Computed values

Calculations on B4BiAsSb2 (Amm2) with GW (G₀W₀@HSE06) yield an onset energy of strong light absorption (abs. coeff. 10/μm) of 3.158 eV, an optical reflectance for 589 nm light of 31.16 %, a real part of the complex refractive index at 589 nm of 3.526, an optical extinction coefficient at a wavelength of 589 nm of 0.052, a real part of the complex refractive index at 193 nm of 2.208 and an optical extinction coefficient at a wavelength of 193 nm of 3.233.